DFT results

Calculations on a neutral antimony-site vacancy (V_Sb) (site 3 of 7) in In3Ga4Sb7 (#1) (28-atom cell, from the pure elements) with optPBE-vdW (remark: doubtful: it includes the strain energy of another functional's geometry) yield a formation enthalpy of 1.16 eV.
Calculations on substitutional hafnium on the chromium site (Hf_Cr) in B1 CrN (12.5% Hf) with DFT (LDA) (remark: not the ground state; doubtful) yield a density of states within about 0.4 eV of the Fermi energy of 0.791 states/eV per atom, a spin polarization near the Fermi level of 46.15 %, a net spin magnetic moment per cell of 11.49 μB and a largest atomic spin magnetic moment of 1.891 μB.
Calculations on Fe2S3N (#6) with DFT (LDA) (remark: doubtful: it includes the strain energy of another functional's geometry) yield a mixing energy relative to FeN2 and FeS2 in the Pnnm structure of 227.8 meV per atom.
Calculations on zinc-blende MgSe (#216) with DFT (LDA) yield an electron effective mass m* of 0.17 mₑ.
Calculations on a (100)-oriented surface of USbSe (#129) (10.2 Å film) with DFT-PBEsol yield a mean nearest-neighbor separation of 2.868 Å, an extent of the slab's atomic coordinates along the surface normal of 8.686 Å and a minimum distance between any two atoms of 2.753 Å.
Calculations on substitutional indium on the copper site (In_Cu) in Cu3AsS4 (#215) (1 in 12) with DFT-r2SCAN yield a ΔE_sub of -0.11 eV.
With r²SCAN+rVV10, we obtain for a (100)-oriented surface of ZrTiGeSi3 (#5) (8.7 Å film) (remark: doubtful: it includes the strain energy of another functional's geometry) a surface formation energy of 1.74 J m-2.
With SOGGA11, we obtain for neutral antisite tantalum on the titanium sublattice (Ta_Ti) in TiTaSi (#157) (27-atom cell) a density of states within about 0.4 eV of the Fermi energy of 0.815 states/eV per atom.